{"compound": "La2GeI2", "space_group": "C2/m", "method": "PBE+D3(BJ)", "lattice constant a [Å]": 7.668, "lattice constant b [Å]": 4.449, "lattice constant c [Å]": 11.00, "density [g/cm³]": 5.493, "mean distance to the nearest neighbour [Å]": 3.149, "mean distance from La to its 6 nearest neighbours [Å]": 3.172}
{"compound": "Ba4BiSb (barium bismuth antimonide)", "space_group": "I4mm", "method": "DFT-PBE", "volume [Å³ per atom]": 45.4}
{"compound": "VNiSi", "space_group": "F-43m", "method": "DFT-PBE", "formation energy [eV per atom]": -0.32}
{"compound": "MgZnTe2", "space_group": "P3m1", "system": "(11-20) surface, 8.8 Å film", "method": "HSE06@PBE", "calculated smallest direct gap [eV]": 3.068}
{"compound": "ScSbSeTe2", "space_group": "R3m", "system": "nanosheet, 2 ML", "method": "PBE+D3(BJ)", "cleavage energy [J/m²]": 0.75}
{"compound": "Y3InP4 (yttrium indium phosphide)", "space_group": "Pm-3m", "method": "DFT-r2SCAN", "volume [Å³ per atom]": 22.7}
{"compound": "Lu-Pd-In compound Lu2Pd2In", "system": "thin (100)-oriented layer, ca. 8 Å thick, in the ordered crystal's own setting, outermost Lu sites occupied by Hf", "method": "DFT-PBEsol", "calculated band gap [eV]": 0.00}
{"compound": "TaSiC2", "space_group": "P3m1", "system": "Ga_Si center, 1 of 9 replaced", "method": "DFT (LDA)", "density of states within about 0.4 eV of the Fermi level [states/eV per atom]": 0.407}
{"compound": "HfTiN2", "space_group": "P4/mmm", "system": "Pb substituting for Ti, 1 in 8", "method": "optB88-vdW", "remark": "doubtful: it includes the strain energy of another functional's geometry", "substitution energy [eV]": 7.84}
{"compound": "Sr-Pd-Pb compound Sr4PdPb", "space_group": "Pmn21", "method": "PET-OMAD-S (machine-learned potential)", "remark": "without LO-TO splitting", "highest zone-center phonon [cm⁻¹]": 143}
{"compound": "CdMg2O3", "space_group": "I-4m2", "system": "Cu substituting for Mg, 25% Cu", "method": "DFT-PBEsol", "net spin moment of the cell [μB]": 1, "largest spin moment on one atom [μB]": 0.709}
{"compound": "PdNiGe (palladium nickel germanide)", "space_group": "P4/nmm", "system": "Ni_Pd^× center, relative to the pure elements, supercell of 24 atoms", "method": "r2SCAN+rVV10", "formation energy [eV]": 0.84}
{"compound": "BiSrO2I", "space_group": "Cmcm", "system": "(100) slab, film 11.7 angstroms in thickness", "method": "DFT-r2SCAN", "ionization energy [eV]": 6.24}
{"compound": "MoWGeSi3", "space_group": "Amm2", "system": "Mo_Ge^× center, relative to the pure elements, supercell of 36 atoms", "method": "PET-OMat-S (machine-learned potential)", "formation energy [eV]": 1.73}
{"compound": "CdZnTe2", "space_group": "P3m1", "system": "Tl substituting for Cd, 1 in 9", "method": "DFT-HSE06", "largest spin moment on one atom [μB]": 0.166}
{"compound": "In2Ga3AlSb6 (indium gallium aluminum antimonide)", "space_group": "P1", "system": "In_Sb^× center (site 1 of 6), relative to the pure elements, supercell of 24 atoms", "method": "DFT (LDA)", "remark": "doubtful: it includes the strain energy of another functional's geometry", "formation energy [eV]": 1.15}
{"compound": "WSeTe", "space_group": "P63mc", "method": "rev-vdW-DF2", "calculated band gap [eV]": 0.78}
{"compound": "TiS2 (titanium sulfide)", "space_group": "P-3m1", "system": "nanosheet, 3 ML", "method": "PBE+D3(BJ)", "work function [eV]": 5.82}
{"compound": "thenardite (Na2SO4)", "space_group": "Fddd", "system": "Cl substituting for O, 1 in 16", "method": "DFT (LDA)", "remark": "doubtful: it includes the strain energy of another functional's geometry", "substitution energy [eV]": 3.40}
{"compound": "ZrSSe", "system": "nanosheet", "method": "DFT-PBEsol", "remark": "doubtful", "electron affinity [eV]": 5.25}
{"compound": "GaAlO3 (gallium aluminum oxide)", "space_group": "R-3", "system": "(0001) slab, film 13.4 angstroms in thickness", "method": "DFT-PBE", "ionization energy [eV]": 6.54}
{"compound": "WMo2S3Se3", "space_group": "Cm", "method": "PBE+D3(BJ)", "mean spacing of the layers [Å]": 6.212}
{"compound": "SnSi5C6", "space_group": "P3m1", "system": "N_C center (site 1 of 6), dopant: N, 4.17%", "method": "r2SCANh", "calculated widest gap near the Fermi level [eV]": 1.296, "calculated gap between filled and empty levels [eV]": 0.000}
{"compound": "beta-Si3N4", "system": "O_i^× center, 28-atom simulation cell, Si-rich chemical potentials", "method": "DFT-PBEsol", "formation energy [eV]": 1.42}